Simulation summary

With r2SCAN meta-GGA, we obtain for rhodium at an interstitial site in D022 titanium trialuminide in I4/mmm (remark: with the framework broken) an Eb of one added Rh atom of -0.26 eV.